Simulation summary

formula	symmetry	case	functional	remark	isotropic component of the ⁴⁵Sc hyperfine interaction [MHz]	⁴⁵Sc dipolar hyperfine coupling constant T (A<sub>∥</sub> = a<sub>iso</sub> + 2T) [MHz]
Ga1 N1	-	Sc on the Ga site neighboring a Ga vacancy defect, charge 0, spin 3/2, about Cs symmetry, nucleus: Sc with 4 N at 1.99 to 2.11 Å, part of the defect, 4.63 Å from the atom with the most spin	hybrid DFT (HSE06)	transition-metal guests' couplings missed their lab check	-0.21	0.78
4H-SiC	-	Sc on the Si site neighboring a F interstitial defect, 4H polytype, charge -1, spin 1/2, on the quasi-cubic site of Si, about C1 symmetry, nucleus: Sc with 1 F at 2.11 Å and 4 C at 2.11 to 2.26 Å, part of the defect, 2.26 Å from the atom with the most spin	DD-PBE0 on HSE06 geometries	transition-metal guests' couplings missed their lab check; this charge is never the stable one	33.4	27.8
Hf1 O4 Zr1	Pc, No. 7	Sc on the Hf site neighboring an O vacancy defect, polar orthorhombic phase, Hf and Zr in alternate (001) planes, charge 0, spin 1/2, on the O site with 2 Hf and 1 Zr at a mean 2.11 Å, about C1 symmetry, nucleus: Sc with 6 O at 2.11 to 2.29 Å, part of the defect, 3.91 Å from the atom with the most spin	DD-PBE0 on HSE06 geometries	transition-metal guests' couplings missed their lab check	90.6	12.5
hexagonal La<sub>2</sub>O<sub>3</sub>	P-3m1, No. 164	Sc on the La site, charge -1, spin 1/2, about Cs symmetry, nucleus: Sc with 4 O at 2.00 to 2.02 Å, part of the defect, 3.52 Å from the atom with the most spin	r²SCAN on HSE06 geometries	transition-metal guests' couplings missed their lab check; the cell is far too small for this state	10.8	-0.60